DFT results

Calculations on B20 MnSi (P213, #198) (uniaxially strained by -1.6% along [111]) with LDA yield a degree of spin polarisation around EF of -4.94 %, a maximum local spin moment of 0.537 μB, an E_strain of 3.603 meV/atom and a σ_uniaxial (tensile > 0) of -6.412 GPa. Measurements on unstrained MnSi (B20, P213) find an ordered moment of 0.4 μB (for Mn, approximate, low-temperature helical phase).
Calculations on WReTe4 (P-6m2) (at 1 GPa) with rSCAN yield a degree of spin polarisation around EF of 81.68 % and a maximum local spin moment of 0.898 μB.
Calculations on NiRuFe2 (R-3m, #166) with PBEsol (remark: doubtful) yield a degree of spin polarisation around EF of -20.74 %.
Calculations on VRuBa2O6 (P4/mmm, #123) with PBE (remark: doubtful) yield a degree of spin polarisation around EF of -2.51 %.
Calculations on SnFe2PbO6 (P4/mmm, #123) with PBE yield a degree of spin polarisation around EF of 3.96 % and a maximum local spin moment of 2.667 μB.
With PBEsol, we obtain for BiGaFe3Y (P-6m2, #187) (same cell size and shape as YRu3GaBi) (remark: doubtful) a degree of spin polarisation around EF of -9.48 %.
Calculations on PdCoMn2 (P4/mmm, #123) with LDA (remark: doubtful) yield a degree of spin polarisation around EF of 37.26 %.
Calculations on MnCrTl2Cl6 (P4/mmm, #123) (-3% strain along [100], no Poisson relaxation) with PBE (remark: doubtful) yield a degree of spin polarisation around EF of 83.21 %.
Calculations on RuTiSr2O6 (P4/mmm, #123) (same cell size and shape as Ba2TiRuO6) with PBE (remark: doubtful) yield a degree of spin polarisation around EF of 8.73 %.
With PBEsol, we obtain for GdRu2Ge2 (I4/mmm) (remark: doubtful) a degree of spin polarisation around EF of -7.51 %.
With PBEsol, we obtain for NbVO4 (Cmmm, #65) (remark: doubtful: differences from other cells or methods may come from unequal k-meshes, smearings or other settings) a degree of spin polarisation around EF of 82.52 %.
Calculations on Li8VO6 (R-3) (+0.75% biaxial strain in the (0001) plane) with PBEsol (remark: doubtful) yield a degree of spin polarisation around EF of 99.66 %.
Calculations on InAuFeZr (P4mm, #99) with PBE (remark: doubtful) yield a degree of spin polarisation around EF of -14.12 %.
With PBEsol, we obtain for SnRuBa2O6 (P4/mmm, #123) (under biaxial strain of +1% in the (001) plane) (remark: doubtful) a degree of spin polarisation around EF of 2.42 % and a maximum local spin moment of 0.819 μB.
Calculations on CeY3O4 (Amm2, #38) (pressure: 15 GPa) with PBE yield a degree of spin polarisation around EF of -46.33 %.
Calculations on SnVS3Se (P3m1, #156) ([11-20]–[1-100] shear strain: +1.2%) with PBE+D3(BJ) yield a degree of spin polarisation around EF of 87.83 %, a maximum local spin moment of 1.150 μB, an E_strain of 0.420 meV/atom and a tangential stress of 0.529 GPa.